DFT results

Within HSE06 ΔSCF on r2SCAN geometries, an O atom (neighbours Zn at 2.02 Å (which has 3 O), Zn at 2.05 Å (4 O), Zn at 2.08 Å (4 O), Zn at 2.11 Å (4 O), Zn at 2.17 Å (4 O); 2.75 Å from the defect) at an O vacancy (charge 0; the missing O was bonded to 4 Zn; nearest metals Zn at 1.7 Å, Zn at 1.8 Å, Zn at 1.9 Å, Zn at 2.1 Å and Zn at 3.2 Å) in amorphous InZnO_x (In/Zn = 1/5) (remark: not checked against measurements; a learned potential made the glass; it may ionize in a larger cell) is found to have a core-electron binding energy shift ΔCEBE of O 1s from the O mean in the defect-free film of 0.13 eV. Within r2SCAN ΔSCF, the Sc-La pair (Sc_Hf–La_Zr) in hafnium zirconate (HfZrO4) (space group Pc) (polar orthorhombic phase, Hf and Zr in alternate (001) planes, charge 0, atom: O with 1 O at 1.49 Å, 1 Sc at 2.14 Å, 1 Zr at 2.15 Å and 1 La at 2.55 Å, 2.1 Å from the defect) (remark: such values missed their lab check; less sure, as charge may have moved towards the hole) is found to have an O 1s core-level shift relative to the same site in the perfect crystal of 2.96 eV, an O 1s core-level binding energy shift relative to the average over O sites in the perfect crystal of 2.74 eV and a screening contribution to the O 1s binding-energy shift with respect to the corresponding site in the pristine crystal of 0.00 eV.